| Formula | Space group | Case | Method | Remark | Result |
|---|---|---|---|---|---|
| α-quartz SiO₂ | P3₂21 | complex formed by the Li interstitial and Al on the Si site, most stable configuration of each charge state | DD-r2SCAN | not checked against measurements | relaxation volume ΔV_rel of the +1 charge state, Fermi energy at the valence band edge 12.4 Å3; relaxation volume in charge state +1 with the Fermi level at the conduction band minimum 33.1 Å3 |
| monoclinic HfO₂(1̄11) ALD starting surface with 2.3 terminal hydroxyls and 2.3 bridging hydroxyls (OH) per nm² | - | reaction O-H* + Sb(OEt)3 → O-Sb(OEt)2* + EtOH (first ligand exchange), slab model with a 1.31 nm² lateral cell | transition-state theory on HSE06-D3(BJ)//r2SCAN+rVV10 | r2SCAN+rVV10 missed its lab check on barriers; crowded by its periodic images; other bonds change too; the products lie above the transition state; the saddle may be that of another motion | log10 of the rate constant in s⁻¹ from the adsorbed state at 100 °C 5.9; log10 of the rate constant in s⁻¹ from the adsorbed state at 200 °C 7.5; log10 of the rate constant in s⁻¹ from the adsorbed state at 300 °C 8.6; log10 of the rate constant in s⁻¹ from the adsorbed state at 400 °C 9.4 |